First-principles data

missing oxygen atom in an amorphous InGaZnO4 network quenched at 3 K/ps, average over samples
functional: HSE06 + transition-state theory with r²SCAN prefactors
remark: a learned potential made the glass; not checked against measurements
log10 D_eff [cm²/s] (T = 100 °C, E_F = CBM, trapping at q = 0): -22.7
log10 D_eff [cm²/s] (T = 200 °C, E_F = CBM, trapping at q = 0): -18.0
log10 D_eff [cm²/s] (T = 300 °C, E_F = CBM, trapping at q = 0): -15.0
log10 D_eff [cm²/s] (T = 400 °C, E_F = CBM, trapping at q = 0): -12.9